Simulation summary

formula	symmetry	case	theory	remark	result
zinc germanium nitride (ZnGeN2)	R3m	(11-20) surface plane, 8.0 Å thick	PBEsol	-	nearest-neighbor distance averaged over all atoms 1.856 Å; height difference between the highest and lowest nuclei in the film 6.927 Å; shortest nearest-neighbor distance 1.762 Å
ScAlN2	-	(110) surface slab, ~8 Å thick ({100} of the parent cubic lattice), outermost Sc replaced by Lu	LDA	-	nearest-neighbor distance averaged over all atoms 2.042 Å; separation of the outermost nuclei along the surface normal 6.832 Å; nearest-neighbor distance between a substituted site and the rest of the film 2.138 Å
(010) AuIn2Sn2 surface	Fmm2	4.9 Å thick	PBEsol	-	nearest-neighbor distance averaged over all atoms 2.966 Å; height difference between the highest and lowest nuclei in the film 2.639 Å; shortest nearest-neighbor distance 2.851 Å
Zr3ClF5	-	free-standing 2D crystal	PBEsol	-	nearest-neighbor distance averaged over all atoms 2.269 Å; separation of the outermost nuclei along the surface normal 3.221 Å; lattice parameter a 5.354 Å; average bond length from Cl to its 3 closest atoms 2.580 Å; average bond length from F to its 3 closest atoms 2.236 Å
(001) FeRu surface	Fd-3m	3.7 Å thick	PBEsol	not the ground state	nearest-neighbor distance averaged over all atoms 2.422 Å; height difference between the highest and lowest nuclei in the film 1.710 Å; shortest nearest-neighbor distance 2.386 Å
(110) Ru2HgSi surface	P4/mmm	4.1 Å thick	PBEsol	-	nearest-neighbor distance averaged over all atoms 2.535 Å; height difference between the highest and lowest nuclei in the film 2.425 Å; shortest nearest-neighbor distance 2.411 Å
(010) Sn3Te2 surface	P21/m	8.1 Å thick	PBE	-	nearest-neighbor distance averaged over all atoms 2.912 Å; height difference between the highest and lowest nuclei in the film 6.271 Å; shortest nearest-neighbor distance 2.858 Å
(100) Ag2PdSn surface	Pmmn	9.2 Å thick	LDA	-	nearest-neighbor distance averaged over all atoms 2.740 Å; height difference between the highest and lowest nuclei in the film 7.229 Å; shortest nearest-neighbor distance 2.633 Å
(001) MnP-type vanadium arsenide surface	-	9.4 Å thick	PBE	-	nearest-neighbor distance averaged over all atoms 2.453 Å; height difference between the highest and lowest nuclei in the film 8.827 Å; shortest nearest-neighbor distance 2.413 Å
MoSSe	P-3m1	free-standing 2D crystal, 2L	PBE+D3(BJ)	-	nearest-neighbor distance averaged over all atoms 2.446 Å; separation of the outermost nuclei along the surface normal 9.350 Å; mean interlayer d-spacing 6.049 Å
(11-20) Ga3AlAs4 surface	P3m1	10.1 Å thick	PBE	-	nearest-neighbor distance averaged over all atoms 2.469 Å; height difference between the highest and lowest nuclei in the film 8.546 Å; shortest nearest-neighbor distance 2.425 Å
palladium bromide (PdBr2)	R-3m	free-standing 2D crystal, 3L	rev-vdW-DF2	-	nearest-neighbor distance averaged over all atoms 2.642 Å; separation of the outermost nuclei along the surface normal 14.31 Å; mean interlayer d-spacing 5.682 Å
(11-20) Mg2HgZnTe4 surface	R3m	9.1 Å thick	PBE	-	nearest-neighbor distance averaged over all atoms 2.730 Å; height difference between the highest and lowest nuclei in the film 7.717 Å; shortest nearest-neighbor distance 2.616 Å
(001) CrB-type BaPb surface	Cmcm	12.0 Å thick	PBEsol	-	nearest-neighbor distance averaged over all atoms 3.344 Å; height difference between the highest and lowest nuclei in the film 9.836 Å; shortest nearest-neighbor distance 3.014 Å
HfSnS2Se2	Pm	free-standing 2D crystal, 1L	PBE+D3(BJ)	-	nearest-neighbor distance averaged over all atoms 2.597 Å; separation of the outermost nuclei along the surface normal 3.237 Å; lattice parameter a 3.683 Å; b-axis length 6.509 Å
KMgSb	P63mc	(10-10) surface, 8.3 Å film	PBEsol	-	nearest-neighbor distance averaged over all atoms 2.947 Å; height difference between the highest and lowest nuclei in the film 8.140 Å; shortest nearest-neighbor distance 2.749 Å